Simulation summary

crystal & symmetry & theory & density of states within about 0.4 eV of the Fermi energy [states/eV per atom] \\
\hline
NiCo2S4 & I41/amd & DFT (PBEsol) & 0.522 \\
Sr3Ca3Hg4 & Amm2 & WC & 0.837 \\
ε-Ag3Sn & Pmmn & TPSS & 0.263 \\
MoW$_2$N$_3$ & No. 187 & r²SCAN+rVV10 & 0.513 \\